{"compound": "step H₂O* → OH* + H* on p-cymene-precovered Ru(0001) (0.6 p-cymene/nm²)", "system": "1.59 nm² cell, cymene: p-cymene", "method": "RPBE//rev-vdW-DF2", "barrier height from the adsorbed reactant to the transition state [eV]": 0.76, "reverse activation energy relative to the separately adsorbed products [eV]": 1.02}
{"compound": "orthorhombic Si₂Ti", "space_group": "#63", "system": "Ar bound to the Si vacancy, most favorable of the nonequivalent Si sites, Ar surrounded by 4 Ti and 8 Si atoms", "method": "r2SCAN+rVV10 on rescaled r2SCAN geometries", "remark": "not checked against measurements; the lowest interstitial has a host atom off its site, which may take a high barrier to reach; the small cell strains the interstitial, raising its energy; includes the vacancy's move to another kind of site", "interstitial Ar–vacancy binding energy without zero-point correction (positive = attractive) [eV]": 4.69, "Eb(Ar–vacancy) for interstitial Ar (positive = bound, incl. r²SCAN ZPE) [eV]": 4.70}